Simulation summary

## monoclinic Ga2Al3P2As3 (Cm), (010) surface, slab thickness = 7.9 Å
PBEsol results
computed electronic band gap: 1.09 eV

## B6N3AsP2 (P31m)
HSE06@PBE results
remark: doubtful: the step to a band edge, which was taken from another method's bands, may not hold here
computed electronic band gap: 0.44 eV